First-principles data

* Zr2GaC (space group P63/mmc): PBEsol energy of formation -0.81 eV/atom